First-principles data

PBE0-D3(BJ)/SMD//B3LYP-D4 run on Ge(SiH3)3-H cluster modelling SiGe, with its Ge-H bond oxidized by H2O2 + HF in aqueous solution, one-step oxidation mechanism, with 3 additional explicit waters, etchant as a preformed complex at 1 M (remark: this method missed its lab check; B3LYP-D4 and ωB97M-V disagree, so the saddle may be misplaced; ωB97M-V's barriers for Ge and SiGe are far above those from measured etch rates) finished: Gibbs energy barrier at 25 °C (largest rise from the reactants or any minimum reached first) = 114.5 kJ/mol, log10 of the Eyring rate per bond in s⁻¹ (25 °C, 1 mol/L of preassociated etchant) = -7.3
PBE0-D3(BJ)/SMD//B3LYP-D4 run on H3O⁺-assisted cleavage of the Ge–N bond in GeF3-NHGe(OH)3 (a model cluster for the oxidized germanium nitride surface) by HF in water, 1 M pre-complexed etchant, +3 explicit H2O, associative route, alternative to the lowest route found (remark: this method missed its lab check; rough, as a constrained structure stands in for a saddle) finished: Gibbs energy barrier at 25 °C (largest rise from the reactants or any minimum reached first) = 43.3 kJ/mol
ωB97M-V/C-PCM//B3LYP-D4 run on aqueous Si-N acid hydrolysis of Si(OH)3-NHSiH3 (SiN cluster model) with H3O⁺, with 2 extra explicit water molecules and 1 M etchant, via an associative route (remark: this method missed its lab check; ωB97M-V's Si-N barriers are far below those from measured etch rates) finished: Gibbs energy barrier at 25 °C (largest rise from the reactants or any minimum reached first) = 37.4 kJ/mol, log10 of the Eyring rate per bond in s⁻¹ (25 °C, 1 mol/L of etchant) = 6.2
PBE0-D3(BJ)/SMD//B3LYP-D4 run on Ga-O bond-breaking reaction in aqueous etching of Ga silicate by the F⁻ ion (cluster model Ga(OH)2(H2O)-OSi(OH)3), alternative path (not the lowest found) with the incoming ligand adding to the metal first, 3 extra explicit waters, 1 M etchant (remark: this method missed its lab check; the metal has fewer neighbors than in many solids, so may react far more easily than its film; the metal may hold too few waters; ωB97M-V's barriers on metals are below measured ones; forms with a further bridge, which can be much lower, were left out) finished: Gibbs energy barrier at 25 °C (largest rise from the reactants or any minimum reached first) = 54.4 kJ/mol
LC-ωPBE-D3(BJ)/SMD//B3LYP-D4 run on the aqueous cleavage of the Ge-O bond of Ge(GeH3)3-OGeH3 (a cluster model of germanium's native oxide) by H3PO4, 3 further explicit waters, etchant at 1 mol/L, associative path (remark: this method missed its lab check) finished: Gibbs energy barrier at 25 °C (largest rise from the reactants or any minimum reached first) = 52.8 kJ/mol, log10 of the Eyring rate per bond in s⁻¹ (25 °C, 1 mol/L of etchant) = 3.5
LC-ωPBE-D3(BJ)/SMD//B3LYP-D4 run on the aqueous oxidation of the Ge-Si bond of Ge(SiH3)(OH)F-SiH3 (a cluster model of SiGe) by HO2⁻, 3 further explicit waters, etchant at 1 mol/L, multistep oxidation (remark: this method missed its lab check; ωB97M-V's barriers for Ge and SiGe are far above those from measured etch rates) finished: Gibbs energy barrier at 25 °C (largest rise from the reactants or any minimum reached first, even off the path) = 58.7 kJ/mol, log10 of the Eyring rate per bond in s⁻¹ (25 °C, 1 mol/L of etchant) = 2.5
LC-ωPBE-D3(BJ)/SMD//B3LYP-D4 run on wet-etch hydrolysis of the Si-O bond of Si(CH2CH2CF3)(OH)2-OSiH3 by water with H3PO4 as helper (cluster stand-in for a low-k film or silane monolayer), with 3 extra explicit water molecules and 1 M etchant, via an associative route (remark: this method missed its lab check) finished: Gibbs energy barrier at 25 °C (largest rise from the reactants or any minimum reached first) = 94.7 kJ/mol, log10 of the Eyring rate per bond in s⁻¹ (25 °C, 1 mol/L of etchant) = -3.8
DLPNO-CCSD(T)/CBS//B3LYP-D4 plus ωB97M-V/SMD solvation run on aqueous oxidation of the Si-Si bond of Si(OH)3-SiH2PH2 (a cluster model of phosphorus-doped silicon) by HO2⁻, 1 M etchant, +3 explicit H2O, multi-step oxidation (remark: this method missed its lab check) finished: Gibbs energy barrier at 25 °C (largest rise from the reactants or any minimum reached first) = 41.0 kJ/mol, log10 of the Eyring rate per bond in s⁻¹ (25 °C, 1 mol/L of etchant) = 5.6
PBE0-D3(BJ)/SMD//B3LYP-D4 run on Ga-N bond breaking by H2O in the water-solvated Ga(OH)F(H2O)-NHGa(OH)2(H2O) cluster model of GaN, pure-water hydrolysis, 3 explicit water molecules added (remark: this method missed its lab check; the metal has fewer neighbors than in many solids, so may react far more easily than its film; the metal may hold too few waters; ωB97M-V's barriers on metals are below measured ones; forms with a further bridge, which can be much lower, were left out) finished: Gibbs energy barrier at 25 °C (largest rise from the reactants or any minimum reached first) = 59.1 kJ/mol, log10 of the Eyring rate per bond in s⁻¹ (25 °C, in pure water) = 2.4
r2SCAN-D4/SMD//B3LYP-D4 run on the aqueous oxidation of the Si-H bond of SiH3-H by H2O2 with NH3, 3 further explicit waters, etchant at 1 mol/L, its parts already together, multistep oxidation (remark: this method missed its lab check) finished: Gibbs energy barrier at 25 °C (largest rise from the reactants or any minimum reached first) = 65.0 kJ/mol, log10 of the Eyring rate per bond in s⁻¹ (25 °C, 1 mol/L of preassociated etchant) = 1.4
PBE0-D3(BJ)/SMD//B3LYP-D4 run on Si–Si backbond rupture by NH2O⁻ in an aqueous medium at a Si(100) site modeled as SiHF-Si on an edge of a Si10 cage with H termination, with 3 extra explicit water molecules and 1 M etchant, via an associative route (remark: this method missed its lab check; another path, with a much lower barrier, may be taken instead) finished: Gibbs energy barrier at 25 °C (largest rise from the reactants or any minimum reached first) = 47.0 kJ/mol, log10 of the Eyring rate per bond in s⁻¹ (25 °C, 1 mol/L of etchant) = 4.6
PBE0-D3(BJ)/SMD//B3LYP-D4 run on H3O⁺-mediated Si–O bond hydrolysis in Si(OSiH3)F2–OSiH3 (SiO2 cluster model) in aqueous solution, with 1 additional explicit H₂O, etchant 1 mol/L, alternative associative mechanism, not the lowest-barrier path found (remark: this method missed its lab check; with so few waters the barrier may be far off) finished: Gibbs energy barrier at 25 °C (largest rise from the reactants or any minimum reached first) = 113.0 kJ/mol
DLPNO-CCSD(T)/CBS//B3LYP-D4 plus ωB97M-V/SMD solvation run on aqueous cleavage of the Si-C bond of SiF3-C≡CH (a cluster model of a low-k film, as made or after a plasma) by OH⁻, 3 added explicit waters, c(etchant) = 1 mol/L, associative path instead of the lowest path located (remark: this method missed its lab check; rough, as a constrained structure stands in for a saddle) finished: Gibbs energy barrier at 25 °C (largest rise from the reactants or any minimum reached first) = 86.0 kJ/mol
ωB97M-V/SMD//B3LYP-D4 run on HF2⁻-induced splitting of Sn(OH)2F-OSn(OH)3 (SnO2 model cluster) at its Sn–O bond under aqueous conditions, alternative path (not the lowest found) with the incoming ligand adding to the metal first, 3 extra explicit waters, 1 M etchant (remark: this method missed its lab check; the metal has fewer neighbors than in many solids, so may react far more easily than its film; the metal may hold too few waters; ωB97M-V's barriers on metals are below measured ones; forms with a further bridge, which can be much lower, were left out) finished: Gibbs energy barrier at 25 °C (largest rise from the reactants or any minimum reached first) = 78.0 kJ/mol
r2SCAN-D4/SMD//B3LYP-D4 run on peroxyacetic acid/HF oxidation of the Si-Si bond in the silicon cluster model Si(SiH3)3-SiH3, in water, explicit solvation +3 H2O, 1 M etchant, components pre-bound, alternative to the lowest path located, one-step oxidation (remark: this method missed its lab check; a structure keeps a stray imaginary mode) finished: Gibbs energy barrier at 25 °C (largest rise from the reactants or any minimum reached first) = 85.5 kJ/mol
ωB97M-V/SMD//B3LYP-D4 run on the aqueous cleavage of the Al-O bond of AlCl2(H2O)-OAl(OH)2(H2O) (a cluster model of Al2O3) by H3PO4, 3 further explicit waters, etchant at 1 mol/L, a path on which the metal first binds the new group (remark: this method missed its lab check; the metal has fewer neighbors than in many solids, so may react far more easily than its film; the metal may hold too few waters; ωB97M-V's barriers on metals are below measured ones; forms with a further bridge, which can be much lower, were left out) finished: Gibbs energy barrier at 25 °C (largest rise from the reactants or any minimum reached first) = 32.8 kJ/mol, log10 of the Eyring rate per bond in s⁻¹ (25 °C, 1 mol/L of etchant) = 7.0